## moganite (SiO₂), C_O center, 8f site at (0.21, 0.43, 0.69)
HSE06 results
remark: further charges may be stable
trap level E_t − E_v (1−/2−): 5.24 eV
trap depth E_c − E_t (1−/2−): 2.54 eV

## CsCdP₃O₉ (Pnma), C_O center, crystallographic site 4c, frac. coords. [0.29, 0.25, 0.32]
HSE06 results
trap level E_t − E_v (2+/0): 2.60 eV
trap depth E_c − E_t (2+/0): 3.82 eV
trap level E_t − E_v (0/1−): 2.87 eV
trap depth E_c − E_t (0/1−): 3.55 eV
trap level E_t − E_v (1−/2−): 5.39 eV
trap depth E_c − E_t (1−/2−): 1.03 eV

## Cd2TeSe (P-4m2), Cd vacancy
r2SCAN+rVV10 with HSE06 band edges results
remark: further charges may be stable
trap level E_t − E_v (2+/0): 0.09 eV
trap depth E_c − E_t (2+/0): 1.27 eV
trap level E_t − E_v (0/2−): 0.64 eV
trap depth E_c − E_t (0/2−): 0.72 eV

## h-BN, Va_B center
r2SCAN+rVV10 with HSE06 band edges results
remark: The perfect crystal gains by a distortion that a defect or a carrier set off in another calculation, so it is probably unstable at 0 K, and these numbers are for the undistorted form
trap level E_t − E_v (2+/1+): 0.19 eV
trap depth E_c − E_t (2+/1+): 4.68 eV
trap level E_t − E_v (1+/0): 1.38 eV
trap depth E_c − E_t (1+/0): 3.50 eV
trap level E_t − E_v (0/1−): 1.62 eV
trap depth E_c − E_t (0/1−): 3.25 eV

## GaN, nearest-neighbor Va_N–Ge_Ga pair
r2SCAN results
trap level E_t − E_v (2+/1+): 1.54 eV
trap level E_t − E_v (1+/0): 1.91 eV

## BiInS₃ (Pnma), Pb_Bi center
r2SCAN+rVV10 with HSE06 band edges results
remark: further charges may be stable
trap level E_t − E_v (1+/1−): 0.38 eV
trap depth E_c − E_t (1+/1−): 1.79 eV

## K₄Na₂Si₆O₁₅ (C2/c), F_O center, 8f site at (0.14, 0.11, 0.62)
HSE06 results
trap level E_t − E_v (1+/1−): 5.03 eV
trap depth E_c − E_t (1+/1−): 0.96 eV

## Ba(AsF6)F (P-1), K on Ba's site
HSE06 results
trap level E_t − E_v (1+/0): 0.26 eV
trap depth E_c − E_t (1+/0): 6.12 eV
trap level E_t − E_v (0/1−): 1.43 eV
trap depth E_c − E_t (0/1−): 4.95 eV

## Mg₂Mo₃O₈ (P6₃mc), Cl_O center, Wyckoff position 2a (0, 0, 0.05)
r2SCAN with HSE06 band edges results
trap level E_t − E_v (1+/0): 2.03 eV
trap depth E_c − E_t (1+/0): 0.95 eV

## SrZn2Sb2 (P-3m1), C on Sb's site
r2SCAN+rVV10 with HSE06 band edges results
trap level E_t − E_v (0/1−): 0.01 eV
trap depth E_c − E_t (0/1−): 0.36 eV

## m-ZrO₂, nearest-neighbor Va_O–Sr_Zr pair
HSE06 results
remark: at or just beyond a band edge in HSE06
trap level E_t − E_v (2−/3−): 5.25 eV
trap depth E_c − E_t (2−/3−): -0.05 eV

## YVO4 (I41/amd), Zr on Y's site
HSE06 results
remark: further charges may be stable
trap level E_t − E_v (1+/0): 3.65 eV
trap depth E_c − E_t (1+/0): 0.92 eV

## alpha-SnS (Pnma), Nd on Sn's site
r2SCAN+rVV10 with HSE06 band edges results
remark: further charges may be stable; 4f levels left out
trap level E_t − E_v (1+/0): 1.17 eV
trap depth E_c − E_t (1+/0): 0.00 eV

## 8H-SiC (P6₃mc), N_C center, Wyckoff site 2b, x = 1/3, y = 2/3, z = 0.84
HSE06 results
remark: further charges may be stable
trap level E_t − E_v (1+/0): 2.60 eV
trap depth E_c − E_t (1+/0): 0.05 eV
measured: SiC (4H, P63mc): defect level below the conduction band 0.066 eV (for N, donor, C site, one of two inequivalent sites); SiC (6H, P63mc): defect level below the conduction band 0.1 eV (for N, shallow donor, on-center N, approximate)

## AgBiSCl₂ (Cmcm), F_S center
DD-RSH-CAM results
remark: further charges may be stable
trap level E_t − E_v (1+/1−): 2.07 eV
trap depth E_c − E_t (1+/1−): 0.45 eV

## tetragonal zircon BiVO₄ (I4₁/amd), Bi_V center
HSE06 results
remark: further charges may be stable
trap level E_t − E_v (0/2−): 1.92 eV
trap depth E_c − E_t (0/2−): 1.82 eV